Simulation summary

AsCuGeS in R3m by HSE06 => calculated minimum direct band gap 0.39 eV, calculated band gap with SOC 0.39 eV
tungsten ditelluride (WTe2) in P-62c by r2SCAN+D4 => volumetric mass density 8.93 g/cm^3, formation energy with respect to competing phases 48 meV atom⁻¹ [measured: WTe2 (orthorhombic, Pmn21): density 9.43 g/cm³ (298 K)]
Bi8Mo7Se14S12 in R3 by r2SCAN+rVV10 => lowest antisite pair formation energy 7.11 eV
Nb3Re2Sn2 in I4/mmm by r2SCAN => volumetric mass density 11.60 g/cm^3, cohesion energy 5.91 eV per atom, total DOS at the Fermi energy 0.339 per eV per atom
BaO8P2Ti in C2/m by HSE06 => calculated minimum direct band gap 4.55 eV, calculated band gap with SOC 4.51 eV [measured: BaO8P2Ti (phase not stated): band gap 3.8 eV (298 K)]
Ga2MgO7Sc2 in P6_3mc by TASK => calculated band gap 4.8 eV
NbV2C2 in R-3m by r2SCAN => bulk elastic modulus 243 GPa
Ba2C9Sr4 in C2/m by r2SCAN => magnetic moment per atom 0.0 μ_B/atom
C2NTaTcW in Pmm2 by r2SCAN => bulk elastic modulus 382 GPa
NaLaCO4 in Pnma, (001) surface by r2SCAN+rVV10 => ionisation potential from a semi-local functional 5.16 eV, semi-local DFT electron affinity (EA) 0.44 eV
AgKO4SiZn in Pc by HSE06 => ΔEf -1.8 eV per atom
Ag11Cd6HfMoSe12Sn5Te12 in P1 by r2SCAN+rVV10 (remark: the magnetic order is undecided) => magnetic moment per atom 0.0 μ_B/atom